DFT results

Task: estimate the PBEsol result for GdCuAl [P6$_3$mc, no. 186] (lattice fixed to that of GdCuSn).
Answer: electronic density of states near the Fermi level (within about 0.2 eV) 0.975 states/eV per atom, DOS spin polarization near E$_F$ -2.12 % and largest single-site spin moment (m$_{max}$) 6.958 Bohr magnetons

Task: estimate the r2SCAN result for PbV$_2$SnO$_6$ [Fm$\bar{3}$m, no. 225].
Answer: electronic density of states near the Fermi level (within about 0.2 eV) 0.307 states/eV per atom, DOS spin polarization near E$_F$ 99.57 % and largest single-site spin moment (m$_{max}$) 1.062 Bohr magnetons

Task: estimate the SCAN result for SrMnSi$_2$ [I4/mmm, no. 139] (P = 8 GPa) (remark: doubtful).
Answer: electronic density of states near the Fermi level (within about 0.2 eV) 0.592 states/eV per atom

Task: estimate the r2SCAN result for Ti$_2$SiN [R$\bar{3}$m, no. 166] (+0.75% equibiaxial strain in (11$\bar{2}$0)).
Answer: electronic density of states near the Fermi level (within about 0.2 eV) 0.641 states/eV per atom, mean carrier speed at the Fermi energy 4.152 10⁵ m/s, total energy per atom referenced to zero strain 1.325 meV per atom and avg. in-plane stress (+ = tension) 2.305 GPa

Q: What does LAK give for Sn$_5$Si$_3$ [P3m1, no. 156] (-0.75% equibiaxial strain in (0001))?
A: The electronic density of states near the Fermi level (within about 0.2 eV) is 0.123 states/eV per atom.

Q: What does PBEsol give for fcc platinum?
A: The electronic density of states near the Fermi level (within about 0.2 eV) is 1.776 states/eV per atom, the mean carrier speed at the Fermi energy is 4.315 10⁵ m/s, the Hill-averaged shear modulus G$_H$ is 66.72 GPa, the aggregate Young's modulus Y (VRH) is 185.8 GPa, the c$_{44}$ is 78.46 GPa and the v$_t$ (polycrystal) is 1.760 km s⁻¹.
In experiments on Pt (Fm-3m), the shear modulus is 64 GPa (approximate, sample dependent), the Young's modulus is 170 GPa (polycrystal, wire), the C44 is 76.5 GPa (single crystal, 300 K) and the transverse speed of sound is 1730 m/s (293 K).

Task: estimate the PBE result for Zr$_3$BiN [Cmcm, no. 63].
Answer: electronic density of states near the Fermi level (within about 0.2 eV) 0.648 states/eV per atom

Q: What does r2SCAN+rVV10 give for rock-salt silver fluoride (remark: doubtful)?
A: The electronic density of states near the Fermi level (within about 0.2 eV) is 0.103 states/eV per atom.

Task: estimate the RPBE result for W$_5$Ni [Cmmm, no. 65] (P = 7.5 GPa).
Answer: electronic density of states near the Fermi level (within about 0.2 eV) 0.799 states/eV per atom

Task: estimate the LDA result for Ni$_3$Ag$_3$Sn$_2$ [Pmm2, no. 25].
Answer: electronic density of states near the Fermi level (within about 0.2 eV) 0.580 states/eV per atom

Task: estimate the PBE result for a 2D slab of MoReSe$_4$ (lattice fixed to that of MoReS$_4$).
Answer: electronic density of states near the Fermi level (within about 0.2 eV) 0.380 states/eV per atom

Q: What does PBEsol give for rock-salt scandium monocarbide [Fm$\bar{3}$m, no. 225]?
A: The electronic density of states near the Fermi level (within about 0.2 eV) is 0.683 states/eV per atom and the mean carrier speed at the Fermi energy is 5.823 10⁵ m/s.

Q: What does r2SCAN give for zinc phosphide [Pn$\bar{3}$m, no. 224]?
A: The electronic density of states near the Fermi level (within about 0.2 eV) is 0.076 states/eV per atom.

Q: What does r2SCAN give for rock-salt titanium nitride [Fm$\bar{3}$m, no. 225]?
A: The electronic density of states near the Fermi level (within about 0.2 eV) is 0.411 states/eV per atom and the mean carrier speed at the Fermi energy is 7.256 10⁵ m/s.

Q: What does r2SCAN give for Ti$_2$TaPd$_3$Ge$_3$ [Amm2, no. 38] (+1.5% equibiaxial strain in (100))?
A: The electronic density of states near the Fermi level (within about 0.2 eV) is 0.475 states/eV per atom, the total energy per atom referenced to zero strain is 5.092 meV per atom and the avg. in-plane stress (+ = tension) is 3.342 GPa.

Task: estimate the LDA result for Cu2Si [P63/mmc] (at 6 GPa).
Answer: electronic density of states near the Fermi level (within about 0.2 eV) 0.267 states/eV per atom

Task: estimate the PBE+SOC result for Mg2HgZnO4 [P4mm] (+2.4% shear strain between [110] and [001]) (remark: doubtful).
Answer: electronic density of states near the Fermi level (within about 0.2 eV) 0.032 states/eV per atom

Q: What does LDA give for Ag$_2$ClI [Amm2, no. 38] (remark: doubtful: it relaxed to a cell whose proportions differ from the given one's by over 8%)?
A: The electronic density of states near the Fermi level (within about 0.2 eV) is 0.012 states/eV per atom.

Task: estimate the PBE result for Fe2PtNi [P2/m] (+3% uniaxial strain along [010], other dimensions held).
Answer: electronic density of states near the Fermi level (within about 0.2 eV) 0.972 states/eV per atom, DOS spin polarization near E$_F$ -63.74 %, largest single-site spin moment (m$_{max}$) 2.880 Bohr magnetons, total energy per atom referenced to zero strain 9.878 meV per atom and uniaxial stress (+ tensile, − compressive) 7.617 GPa

Q: What does WC give for Ti2Mo2CN3 [Imm2]?
A: The electronic density of states near the Fermi level (within about 0.2 eV) is 0.358 states/eV per atom.

Q: What does RPBE give for fcc Ca [Fm-3m]?
A: The electronic density of states near the Fermi level (within about 0.2 eV) is 1.319 states/eV per atom.

Task: estimate the PBE result for Sc$_2$TaBiN$_4$ [P$\bar{6}$m2, no. 187].
Answer: electronic density of states near the Fermi level (within about 0.2 eV) 0.277 states/eV per atom

Q: What does PBEsol give for Sr2NbTiO6 [P4/mmm] (-2% uniaxial strain along [001])?
A: The electronic density of states near the Fermi level (within about 0.2 eV) is 0.192 states/eV per atom, the total energy per atom referenced to zero strain is 5.618 meV per atom and the uniaxial stress (+ tensile, − compressive) is -7.118 GPa.

Q: What does GFN1-xTB (tight binding) give for Ge$_7$C [P3m1, no. 156] (+0.8% equibiaxial strain in (0001))?
A: The electronic density of states near the Fermi level (within about 0.2 eV) is 0.161 states/eV per atom, the total energy per atom referenced to zero strain is 1.554 meV per atom and the avg. in-plane stress (+ = tension) is 1.347 GPa.